Calculations on Ga substituting for Si in Si (space group Ia-3) (1 in 64) with DFT (LDA) (remark: doubtful) yield a net spin magnetisation per cell of 0.010 μ_B and a maximum local spin moment of 0.002 μ_B.
Calculations on the Ge_In defect in InPO₄ (space group I4₁/amd) (1/6 substitution) with r²SCAN+D3(BJ)-ATM yield a net spin magnetisation per cell of 1 μ_B and a maximum local spin moment of 0.277 μ_B.
With r²SCAN+D3(BJ), we obtain for the Br_O defect in akimotoite (MgSiO₃) (space group R3̄) (x_Br = 16.7%) a net spin magnetisation per cell of 1 μ_B and a maximum local spin moment of 0.126 μ_B.
With mTASK, we obtain for the Ag_Mn defect in MnBiVO₅ (space group P1) (1/4 substitution) a net spin magnetisation per cell of 4 μ_B and a maximum local spin moment of 4.656 μ_B.